Task: estimate the MACE-MPA-0 (machine-learned potential) result for C substituting for B in AlB2-type HfB2 (space group P6/mmm) (1 in 16).
Answer: substitution energy 1.82 eV

Task: estimate the revPBE+D3(BJ) result for a neutral Si vacancy (site 3 of 3) in Ge3Si3N8 (space group Pm) (28-atom cell).
Answer: highest spin magnetic moment among all atomic sites 0.587 Bohr magnetons